First-principles data

crystal; space group; case; theory; N↑ − N↓ summed over all Mg atoms [electrons]; N↑ − N↓ summed over all O atoms [electrons]; N↑ − N↓ summed over all Ti atoms [electrons]
MgO; Fm-3m; Ti on Mg's site, charge 0, spin 1, about C2h symmetry; DD-PBE0 on HSE06 geometries; 0.06; 0.25; 1.69